Calculated properties

Calculations on Sb diffusion along the Σ5 (310)[001] symmetric tilt grain boundary in fcc Cu with RPBE (remark: the same calculation in r2SCAN missed its lab check) yield a diffusion barrier of the Sb_CuV_Cu pair along [001] of 0.99 eV, a migration activation energy E_m of interstitial(cy) Sb parallel to [001] of 0.92 eV and a migration activation energy E_m of interstitial(cy) Sb parallel to [1-30] of 1.01 eV.